Calculated properties

Compound  Space group  Case  Theory  Remark  Result
wurtzite ZnO  P63mc  S migration by the vacancy mechanism, path: the lowest for long-range travel within one plane, on O's site, paired with a vacancy of O, charge +2  PBEsol  not checked against measurements  migration barrier 1.38 eV
amorphous indium gallium oxide with an atomic In:Ga ratio of 3:1  -  In atom (bonded to 7 O; to 6 O without the defect; 2.42 Å from the defect) at interstitial H (charge -1; as a hydroxyl; nearest metals In at 2.4 Å, Ga at 2.6 Å, In at 2.6 Å, In at 2.7 Å and In at 2.8 Å)  r²SCAN  not checked against measurements; a learned potential made the glass; it may ionize in a larger cell; metals trap two of the electrons, and in HSE06 such forms are almost never as stable as charge +1; without the cell's charged background, about 0.2 eV higher per unit of positive charge; with the core hole its sign may differ  initial-state In 1s binding-energy shift (relative to its element's mean in the defect-free film) -0.33 eV; initial-state In 1s binding-energy shift (relative to the same atom without the defect) -0.07 eV
amorphous HfO2 on amorphous InGaZn4O7  -  O vacancy with added 2 H (charge +2; 1.4 Å into the amorphous InGaZn4O7 from the interface; nearest its centre are H at 1.2 Å, H at 1.7 Å and O at 2.0 Å) in a stack  PBEsol on HSE06 geometries  atoms' shifts narrowly missed their lab check; one small model of the interface; includes a wider rearrangement of the stack; atoms move off their sites  initial-state O 1s binding-energy shift caused by the defect (one atom 3.8 Å from the defect's centre, the lower in value of 2 sorts there) 0.16 eV; initial-state O 1s binding-energy shift caused by the defect (one atom 3.8 Å from the defect's centre, the higher in value of 2 sorts there) 0.22 eV; initial-state Ga 2p binding-energy shift caused by the defect (one atom 4.0 Å from the defect's centre) 0.03 eV; initial-state Zn 2p binding-energy shift caused by the defect (one atom 4.0 Å from the defect's centre) 0.48 eV; initial-state Zn 2p binding-energy shift caused by the defect (one atom 4.2 Å from the defect's centre) 0.51 eV; initial-state O 1s binding-energy shift caused by the defect (one atom 4.2 Å from the defect's centre, the lower in value of 2 sorts there) 0.13 eV
amorphous gallium zinc oxide with an atomic Ga:Zn ratio of 1:1  -  O atom (bonded to 2 Ga and 1 Zn; 2.86 Å from the defect) at an O vacancy holding two H (charge +2; as one H on metal and a hydroxyl; the missing O was bonded to 2 Ga and 1 Zn; nearest metals Ga at 1.9 Å, Ga at 1.9 Å, Ga at 3.5 Å, Zn at 3.8 Å and Ga at 3.8 Å)  LAK on r²SCAN geometries  such values missed their lab check; a learned potential made the glass; includes a lasting rearrangement of the glass  quadrupole coupling C_Q of ¹⁷O 5.41 MHz
hydroxylated α-Al₂O₃(0001) (15.3 bridging OH/nm²)  -  band of the bend of OH bonded to two Al and Zn (the 2nd highest in wavenumber of 3 such; one mode per cell) at the reacting site after the step O-SiMe3* + ZnEt2 → O-ZnEt* + SiMe3Et (earlier: SiMe3(NMe2) binds at O-H and loses NMe2 as HNMe2), 1.4 nm² surface cell  PBEsol  not checked against measurements; another conformer than in r2SCAN+rVV10; the product may have lower forms  infrared intensity (per cell, field normal to the surface) 35 km/mol
Pca2_1 Hf₀.₅Zr₀.₅O₂(111) ferroelectric capacitor with Pt(111) electrodes under short-circuit boundary conditions  -  6 cation planes thick, ordered alloy, fcc Pt strained to fit the film, abrupt single-domain model, polarization counted from cubic fluorite, with 1/2 H added for each outermost cation at its top interface, polarized away from the top interface, at the interface that the polarization points away from  r²SCAN+rVV10  not checked against measurements  areal density of contacts from the film's H to the electrode's Pt 2.2 per nm²; shortest length of contacts from the film's H to the electrode's Pt 1.56 Å; mean length of contacts from the film's H to the electrode's Pt 1.56 Å; areal density of contacts from the film's O to the electrode's Pt 4.4 per nm²; shortest length of contacts from the film's O to the electrode's Pt 2.04 Å; mean length of contacts from the film's O to the electrode's Pt 2.13 Å
fluorine-passivated Si(100)-2×1 surface with a single F on every dimer atom  -  N atom (in C6H18N3Ti; bonded to 2 C and Ti; one of 3 alike) of reacted Ti(NMe2)4 (split into C6H18FN3Ti (with F from the slab, with no bond to the surface) and C2H6N (on Si)), at a coverage of 0.85/nm²  HSE06 ΔSCF on r²SCAN+rVV10 geometries  its lab check passed, but had no case like this; other products may be lower  core-level N 1s binding energy (from the vacuum level of the adsorbate-free surface, calibrated to one measured line) 403.76 eV
baddeleyite (O₂Zr)  -  Bi_Zr, N↑ − N↓ equivalent to 1 μB at q = 0 and 0 μB at q = -1  DD-r²SCAN  one charge is never the lowest (negative U); the host also self-traps holes; such values missed their lab check  emission width at 0 K (hole capture at charge -1) 0.54 eV
one HCl molecule on free-standing monolayer h-BN with a 13-atom hole (the three rings about one B) whose 9 rim atoms each carry one H  -  translocation transition state  r²SCAN+rVV10  -  distance of its centre of mass from the sheet's mid-plane 0.49 Å; lateral distance of its centre of mass from the defect's centre 0.10 Å; acute angle between the line from the molecule's Cl to its H and the sheet's normal 76 degrees; Bader charge of the molecule -0.01 e; shortest distance from the molecule's H to the sheet's H 1.84 Å; shortest distance from the molecule's Cl to the sheet's H 2.92 Å
amorphous 1:1:4 indium-gallium-zinc oxide  -  O atom (of a hydroxyl; neighbours Zn at 2.03 Å (which has 4 O), Zn at 2.12 Å (5 O), In at 2.14 Å (5 O); H at 0.995 Å; 1.0 Å from the defect) at interstitial H (charge +1; as a hydroxyl; nearest metals Zn at 2.4 Å, Zn at 2.4 Å, Zn at 2.4 Å, Zn at 2.6 Å and In at 2.7 Å)  r²SCAN ΔSCF  a learned potential made the glass; includes a lasting rearrangement of the glass; without the cell's charged background, about 0.2 eV higher per unit of positive charge  core-level O 1s binding-energy shift (relative to its element's mean in the defect-free film) 0.97 eV
MgO  Fm-3m  Ga_Mg–Na_Mg complex, charge 0, atom: O with 1 Ga at 2.00 Å, 4 Mg at 2.02 to 2.20 Å and 1 Na at 2.22 Å, 2.0 Å from the defect  HSE06 ΔSCF on r²SCAN geometries  such values missed their lab check  core-level O 1s binding-energy shift (relative to the perfect crystal) 0.06 eV
otherwise H-covered diamond(110)  -  reaction CH3* → CH2* + H* (decomposition of an adsorbed fragment; the group's H moves to a surface C atom that is bonded to its site) at two bonded surface atoms (C-CH3 and bare C), cell area 1.07 nm²  HSE06-D3(BJ)//r²SCAN+rVV10 with a CCSD(T) cluster correction  not checked against measurements  reaction energy -0.10 eV
NO on the Si/Ti-terminated C54 TiSi₂(131) surface (a < b < c setting)  -  -  optB88-vdW//rev-vdW-DF2  the same calculation in rev-vdW-DF2 missed its lab check on binding energies  harmonic free energy of adsorption at 10 Pa (200 °C) -2.50 eV; harmonic free energy of adsorption at 10 Pa (300 °C) -2.24 eV; harmonic free energy of adsorption at 10 Pa (400 °C) -1.98 eV
gaseous InH2(OH2)  -  name: aquadihydridoindium  G0W0@ωB97X-D3(BJ)//ωB97X-D3(BJ)  not checked against measurements  binding energy of occupied level 7 (counted from the highest, with levels of like energy grouped) 16.3 eV; binding energy of occupied level 8 (counted from the highest, with levels of like energy grouped) 20.2 eV; binding energy of occupied level 9 (counted from the highest, with levels of like energy grouped) 23.9 eV; binding energy of occupied level 10 (counted from the highest, with levels of like energy grouped) 24.1 eV; binding energy of occupied level 11 (counted from the highest, with levels of like energy grouped) 33.8 eV
amorphous In-Ga-Zn oxide (In:Ga:Zn = 2:3:1)  -  O atom (neighbours Ga at 1.92 Å (which has 4 O), Ga at 1.93 Å (4 O), Zn at 2.22 Å (4 O), Zn at 2.25 Å (4 O); 1.72 Å from the defect) at an O vacancy (charge +2; the missing O was bonded to 2 Ga and 1 Zn; nearest metals Ga at 2.0 Å, Zn at 2.1 Å, Zn at 2.7 Å, Ga at 3.2 Å and Ga at 3.2 Å), 1 eV broadening, energy scale calibrated to ZnO's measured peak  LAK with a full core hole on r²SCAN geometries  such values missed their lab check; a learned potential made the glass; includes a lasting rearrangement of the glass  onset of the O K-edge absorption (where the cross-section reaches 0.25 Mb) 532.43 eV; centroid of the O K-edge absorption (over 528 to 548 eV) 538.12 eV; peak energy of the O K-edge absorption (1st of 2 peaks) 533.7 eV; peak energy of the O K-edge absorption (2nd of 2 peaks) 536.6 eV
amorphous indium zinc oxide with an atomic In:Zn ratio of 1:1  -  O atom (bonded to 3 In and 1 Zn at 1.95 to 2.53 Å), defect-free quenched configuration #7  LAK on r²SCAN geometries  such values missed their lab check; a learned potential made the glass  quadrupole coupling C_Q of ¹⁷O -2.04 MHz
β-Si3N4  P63/m  Al on Si's site next to Al on Si's site, charge -1, spin 1/2, about Cs symmetry  r²SCAN on HSE06 geometries  -  net spin on all the Al atoms 0.00 electrons; net spin on all the N atoms 1.00 electrons; net spin on all the Si atoms 0.00 electrons
wurtzite AlN  -  Hf_Al–Y_Al complex, charge 0, spin 1/2, about C1 symmetry, nucleus: Hf with 4 N at 2.02 to 2.10 Å, part of the defect and with the most spin  r²SCAN on HSE06 geometries  -  net spin on the atom (in its Voronoi cell) 0.306 electrons
adsorbate-free CoSi₂(111) cut to expose an intact Si-Co-Si sandwich layer  -  F atom (bonded to Ta; one of 3 alike) of intact adsorbed TaF5, at a coverage of 0.91/nm²  r²SCAN ΔSCF on r²SCAN+rVV10 geometries  not checked against measurements; partly dissociated, with a bond stretched by over 18%  core-level F 1s binding-energy shift (relative to F bonded to Ta in gaseous TaF5, a mean over 5 such atoms, after adding the adsorbate-free surface's work function) -2.89 eV; initial-state part of the F 1s shift (relative to F bonded to Ta in gaseous TaF5, a mean over 5 such atoms, after adding the adsorbate-free surface's work function) -0.16 eV; final-state (screening) part of the F 1s shift (relative to F bonded to Ta in gaseous TaF5, a mean over 5 such atoms, after adding the adsorbate-free surface's work function) -2.73 eV
N diffusion along the Σ5 (310)[001] symmetric tilt grain boundary in fcc Cu  -  -  RPBE  the same calculation in r2SCAN missed its lab check  migration barrier of the interstitial N (along [001]) 0.56 eV; migration barrier of the interstitial N (along [1-30]) 0.82 eV
OH-terminated amorphous HfO₂ (6.7 OH nm⁻²)  -  N atom (in C4H12HfN2; bonded to 2 C and Hf, and to Hf of the surface) of the adsorbed product of the step O-H* + O-Hf(NMe2)3* → (O)2Hf(NMe2)2* + HNMe2 (earlier: Hf(NMe2)4 binds at O-H and loses NMe2 as HNMe2), at a coverage of 0.84/nm²  r²SCAN+rVV10  one small patch, and a learned potential made the glass; the product may have lower forms  shortest bond length N-C 1.46 Å; longest bond length N-C 1.47 Å; bond length N-Hf 2.28 Å; bond length N-Hf (to the surface) 2.32 Å; height above the adsorbate-free surface's top heavy atom -0.8 Å
α-CaF₂  -  nickel interstitial migration, path: the lowest for long-range travel, charge +2  HSE06  a rival form or path lies close; the supercell may bias an open shell's anisotropy; not checked against measurements  lowest principal value of the saddle's elastic dipole less the ground state's orientation average (positive if it expands the crystal) -0.5 eV; middle principal value of the saddle's elastic dipole less the ground state's orientation average (positive if it expands the crystal) 5.0 eV; highest principal value of the saddle's elastic dipole less the ground state's orientation average (positive if it expands the crystal) 15.2 eV
Rh impurity in the bcc-Mo Σ3(110) twist GB  -  solute coverage of one atom per 0.84 nm²  RPBE  the same calculation in r2SCAN missed its lab check  segregation energy from a substitutional site in bulk Mo (negative if bound) (most stable site) -0.47 eV
low-cristobalite SiO₂(101) with 4.9 single silanol groups per square nanometre  -  reaction O-V(NEtMe)3* → O-VH(NEtMe)2* + MeN=CHMe (β-hydride elimination; following O-H* + V(NEtMe)4 → O-V(NEtMe)3* + HNEtMe; the grafted V is bonded to one O of the surface), 1.63 nm² supercell  r²SCAN+rVV10  -  Bader charge of the reacting V atom at the transition state 1.88 e; Bader charge of the reacting C atom at the transition state 0.59 e; Bader charge of the reacting N atom at the transition state -1.26 e; Bader charge of the reacting H atom at the transition state -0.34 e